First-principles data

| Crystal | Space group | Functional | Result |
|---|---|---|---|
| Br2Gd2Ge | P-3m1 | r²SCAN+rVV10 | closest Gd–Ge contact distance 2.90 angstrom; closest Gd–Br contact distance 2.97 angstrom |
| francium rhodium oxide (Fr4RhO4) | C2/m | r²SCAN+rVV10 | maximum sphere-projected spin moment 1.32 μB |